Computed values

With r2SCAN molecular dynamics, we obtain for one impact of a neutral 50 eV Ar atom on fluorinated monoclinic HfO₂ (1̄11) with 18.3 fluorine atoms per square nanometre, after 4.6 replacements per square nanometre of an O atom by 2 fluorine atoms (perpendicular incidence, aimed 0.1 Å off the highest Hf atom, path 1.35 Å from F (1.2 Å above the top) and 1.67 Å from F (1.0 Å above the top), substrate at 0 K, depths from the host's highest atom, positive downward, negative above) (remark: one trajectory, not a mean) a projectile kinetic energy at 28.7 fs of 13.16 eV, a projectile kinetic energy at 36 fs of 17.57 eV, a projectile kinetic energy at 43.1 fs of 17.58 eV and a projectile kinetic energy at 50.1 fs of 17.56 eV.